DFT results

Task: estimate the rev-vdW-DF2 result for trigonal Ta3MoGe2C2 in P3m1.
Answer: DOS near EF (about ±0.2 eV) 0.379 states/eV per atom

Task: estimate the r2SCAN result for rhombohedral In3GaAlN5 in R3m ((10-10)-plane biaxial strain: -3%).
Answer: lowest Γ-point phonon frequency excluding acoustic modes (imaginary reported as negative) 51.44 cm^-1